Crystal & System & Functional & Remark & E$_{slab}$+ads − E$_{slab}$ − E$_{ads}$,free [eV] \\
\hline
RuO$_{4}$ on fluorinated monoclinic HfO$_{2}$(-111) with 18.3 F/nm² & coverage 0.76 × 10¹⁴ cm⁻², molecular state & RPBE-D3//r2SCAN+rVV10 & not checked against measurements; the surface is metastable, as it has a lower form; a bond of the surface opens & -0.37 \\